Calculations on the reaction Si-N + NH3 → Si-NH2 + H-N of one molecule with one Si-N bond in silicon-rich amorphous SiN:H containing 13 at.% hydrogen (modeled as Si52N56H16) (average of 3 typical bonds) with r2SCAN on r2SCAN+rVV10 geometries (remark: the same calculation in r2SCAN+rVV10 missed its lab check on reaction energies; the glass is a bond-switching model; many such bonds gave no path; at some sites the attacked bond doesn't fully break; at some sites it includes a lasting rearrangement of the glass) yield a ΔrE relative to the infinitely separated molecule and glass, negative if exoergic of 1.88 eV.